Calculated properties

[DFT (r2SCAN)] Y3Au2Ga4 (#12): reflectivity for light of wavelength 450 nm = 48 %, reflectivity for light of wavelength 550 nm = 53 %, reflectivity for light of wavelength 633 nm = 57 %, reflectivity for light of wavelength 650 nm = 58 %
[r²SCAN shifted to the HSE06 gap] NdP5 (#11) (remark: 4f levels left out): calculated energy difference ΔE (absorption onset minus band gap) = 0.90 eV, optical absorption edge at 10 μm⁻¹ (direct transitions only) = 2.22 eV, direct optical absorption coefficient α at λ = 589 nm = 8.1 per μm, limiting efficiency of a 0.5-micrometre-thick solar cell based on the direct absorption spectrum = 7.2 %
[r²SCAN+rVV10 shifted to the HSE06 gap] CsAgIn2Br8 (P-3): optical absorption edge at 1 μm⁻¹ (direct transitions only) = 3.64 eV, calculated energy difference ΔE (absorption onset minus band gap) = 0.45 eV, optical absorption edge at 10 μm⁻¹ (direct transitions only) = 4.06 eV, direct optical absorption coefficient α at λ = 589 nm = 0.00 per μm, limiting efficiency of a 0.5-micrometre-thick solar cell based on the direct absorption spectrum = 1.0 %
[DFT (r2SCAN)] La2Ni3PtGe4 (#115): volume per atom = 17.6 Å³ per atom
[DFT (r2SCAN)] Mn3NiPd12 (#123): ΔHf = -0.26 eV per atom
[DFT (r2SCAN)] U2RhC2 (#139): C 2p-band center vs. EF (occupied states) = -2.86 eV
[DFT (r2SCAN)] Ti4Ta2Ge5 (#72): Ti 3d orbital occupancy per atom = 2.9, Ti 3d-band center vs. EF (occupied states) = -1.81 eV, Ta 5d orbital occupancy per atom = 4.2, Ta 5d-band center vs. EF (occupied states) = -2.79 eV, Ge 4s orbital occupancy per atom = 1.4, Ge 4s-band center vs. EF (occupied states) = -9.31 eV
[r²SCAN+U] BaCoRhO6 (P1): stiffness matrix element C24 = -0.5 GPa, stiffness matrix element C25 = -16.0 GPa, stiffness matrix element C26 = -2.9 GPa, stiffness matrix element C34 = 0.4 GPa, stiffness matrix element C35 = 0.5 GPa, stiffness matrix element C36 = 0.5 GPa
[r²SCAN shifted to the HSE06 gap] Zr2TiNi4Sb4 (#121): calculated energy difference ΔE (absorption onset minus band gap) = 0.60 eV, optical absorption edge at 10 μm⁻¹ (direct transitions only) = 1.64 eV, direct optical absorption coefficient α at λ = 589 nm = 63 per μm, limiting efficiency of a 0.5-micrometre-thick solar cell based on the direct absorption spectrum = 14.2 %
[DFT (r2SCAN)] Ba2Co2Ge2C (P-1): shear modulus μ = 27.9 GPa, Young's modulus E = 71.5 GPa, Poisson's coefficient ν = 0.28, calculated density = 6.02 g/cm^3, bulk modulus = 50.5 GPa, universal elastic anisotropy (AU) = 1.1
[r²SCAN+rVV10] Sr2SiTe2Se2 (#11): ΔHf = -1.42 eV per atom
[DFT (r2SCAN)] PdPt6Ag (#38): unscreened Drude plasma energy = 5.03 eV, unscreened plasma energy (minimum over polarisation directions) = 4.56 eV, plasmonic quality factor −ε1/ε2 at 633 nm = 0.94, total solar absorptance of an opaque surface = 24 %, luminous transmittance of a 10 nm thick film = 23 %, width of the hyperbolic frequency range = 0.00 eV
[r²SCAN+rVV10] RbLiTeI6 (#149): principal component of the electric field gradient at the rubidium site = -1.45 ×10²¹ V/m², EFG asymmetry (Rb) = 0.00, Rb quadrupolar coupling magnitude = 4.67 MHz, highest Rb NQR frequency = 2.34 MHz, principal component of the electric field gradient at the lithium site = 0.00 ×10²¹ V/m², principal component of the electric field gradient at the tellurium site = 0.194 ×10²¹ V/m²
[DFT (r2SCAN)] Cs2ReClF5 (#107): abs(m_spin) on Re (SOC) = 1.40 Bohr magnetons
[DFT (r2SCAN)] Sr3CeTh2As6 (C2/m): band gap Eg neglecting spin-orbit coupling (r2SCAN) = 0.67 eV
[DFT (r2SCAN)] La2Y3Ag3 (Immm): width of the hyperbolic frequency range = 0.00 eV, mean imaginary dielectric constant ε₂ due to interband transitions at wavelengths of 800 to 2500 nm = 40
[r²SCAN+U] TlFe(AsO4)2 (#119): distance between the nearest arsenic and oxygen atoms = 1.69 angstrom, distance between the nearest iron and oxygen atoms = 2.15 angstrom, distance between the nearest thallium and oxygen atoms = 2.22 angstrom
[DFT (r2SCAN)] La2RhAuZn (#11): ε2 at 0.5 eV excluding the intraband (Drude) term = 97, ε2 at 0.75 eV excluding the intraband (Drude) term = 53, ε2 at 1 eV excluding the intraband (Drude) term = 37, ε2 at 1.25 eV excluding the intraband (Drude) term = 25, ε2 at 1.5 eV excluding the intraband (Drude) term = 21, ε2 at 2 eV excluding the intraband (Drude) term = 15
[r²SCAN+rVV10] Ba2RhInN (#123): maximum ρλ over the transport axes = 25.2 ×10⁻¹⁶ Ω m²
[r²SCAN+rVV10] BaPtBr5 (C2/c): reflectivity for light of wavelength 450 nm = 20 %, reflectivity for light of wavelength 550 nm = 23 %, reflectivity for light of wavelength 633 nm = 33 %, reflectivity for light of wavelength 650 nm = 34 %
[DFT (r2SCAN)] Nb12RuIn3 (Pmmm): real dielectric function ε1(633 nm) = -7.5, dielectric loss factor ε″ at 633 nm wavelength = 31
[DFT (r2SCAN)] Y2NpO6 (#71): net magnetic moment μ = 0.11 μB/atom
[r²SCAN+rVV10] C12H11BrN2O (P-1): me* at 3° from [101] = 3.0 mₑ, me* at 2° from [110] = 6.4 mₑ, me* at 22° from [1−10] = 25 mₑ
[DFT (r2SCAN)] IrPdB (#43): ε2 at 3 eV excluding the intraband (Drude) term = 12, ε2 at 5 eV excluding the intraband (Drude) term = 8.8